At the HSE06 level, rhombohedral CsK2BiF6 (R3) (at p = 6 GPa) shows a volume of 18.2 Å3/atom.

At the HSE12 level, tetragonal strontium disulfide (SrS2) (I4/mcm) (at p = 1.5 GPa) shows a volume of 23.2 Å3/atom.

According to r2SCAN+SOC, tetragonal Ta8Ga (I4/mmm) has a volume of 17.7 Å3/atom.

At the LDA level, Sr4SnTe5 (R-3m) shows a volume of 34.3 Å3/atom.